gas-phase dissociation GeMe(OMe) → GeMe + OCH3
functional: B2GP-PLYP-D3(BJ)//ωB97X-D3(BJ)
remark: not checked against measurements
BDE(0 K): 3.92 eV